First-principles data

SnReS2Se2 in P3m1, no. 156 by LDA (remark: doubtful: it includes the strain energy of another functional's geometry) -> formation energy per atom -0.16 eV atom⁻¹
PbSnO2 in P4/nmm, no. 129, +1.6% biaxial strain in the (001) plane, other dimensions held by PET-OMAD-S+D3(BJ) (machine-learned potential) -> strain energy per atom 4.795 meV atom⁻¹, ⟨σ_∥⟩ (tension positive) 2.642 GPa
layered LiCoO2 in R-3m, +3% biaxial strain in the (0001) plane, other dimensions held by PBEsol+U -> mean electronic dielectric constant ε_∞ 6.111, isotropically averaged refractive index n(λ → ∞) 2.472
VGeSi in I4mm, no. 107 by PET-OMat-S (machine-learned potential) -> V/N 13.9 Å³ per atom
CuPt-type InAlP2, -1.5% biaxial strain in the (0001) plane by PBE -> V/N 23.0 Å³ per atom
SrBaZr2O6 in Amm2, no. 38 by PBE (remark: without LO-TO splitting) -> highest phonon wavenumber at q = 0 (without LO–TO splitting) 727 cm^-1
Fe3TlS3 in P63/m, no. 176 by PBE -> V/N 19.1 Å³ per atom
WCo in R-3m, no. 166 by PBEsol -> density of states within about 0.2 eV of the Fermi energy 1.084 states/eV per atom, ⟨v_F⟩ 4.275 10⁵ m/s, spin polarization near the Fermi level -10.80 %, highest spin magnetic moment among all atomic sites 0.511 μB
CaTaO3 in Pm-3m, no. 221, +1.5% uniaxial strain along [110], other dimensions held by PBEsol -> calculated E_gap 0.00 eV
AlBN2 in P-6m2, no. 187, at 1.5 GPa by PBE+D3(BJ) -> volumetric change -5.000 %
ZnNiTi2O6 in R3, no. 146 by PET-OMat-S (machine-learned potential) -> c44 53.40 GPa, ν_H 0.327, longitudinal wave speed c_L in a polycrystal 7.257 km s⁻¹, transverse acoustic velocity v_T in polycrystalline form 3.679 km s⁻¹, Debye temperature derived from elastic moduli 560.2 K
L21 Co2MnSb by PBE -> V/N 13.6 Å³ per atom